{"formula": "PaO(OH)3·2H2O", "sg": "Cm", "case": "no spin", "xc": "r2SCAN+rVV10", "mass per unit volume [g/cm3]": 4.74, "E_coh per atom [eV per atom]": 4.57}
{"formula": "Fe5Co3", "sg": "Im-3m, #229", "case": "(110) surface, slab: large", "xc": "RPBE", "hydrogen adsorption energy calculated with the RPBE functional [eV]": -0.49, "nitrogen adsorption energy calculated with the RPBE functional [eV]": -0.51, "DFT-RPBE ΔΔE_ads(H − N) [eV]": 0.02}
{"formula": "Zr7ReB16", "sg": "P6/mmm", "case": "dilute Re solute", "xc": "r²SCAN", "dopant heat of solution ΔH_sol [eV]": 0.91, "dopant ΔH_sol at saturation [eV]": 2.29, "change in supercell volume induced by a single dopant atom [Å^3]": -6.5, "Eb (solute–vacancy) [eV]": 1.13}
{"formula": "CuGa3V4O16", "sg": "P2/m, #10", "xc": "r2SCAN+U", "mass per unit volume [g/cm3]": 4.44, "energy above the lowest-energy combination of other phases [meV/atom]": 17}
{"formula": "RbZnHTe", "sg": "P2_1/m, #11", "xc": "r²SCAN", "G-modulus [GPa]": 8, "E [GPa]": 20}
{"formula": "Cs2NaBiCl6 (cesium sodium bismuth chloride)", "sg": "Fm-3m, #225", "case": "(111) surface", "xc": "r2SCAN+rVV10", "surface energy per unit area [J m⁻²]": 0.3}
{"formula": "CsPa3O2N4", "sg": "P2_1/m, #11", "xc": "r2SCAN+rVV10", "volume per atom [Å³ per atom]": 16}
{"formula": "Th2Cu3Ag", "sg": "P6/mmm, #191", "xc": "r²SCAN", "G-modulus [GPa]": 32, "E [GPa]": 86}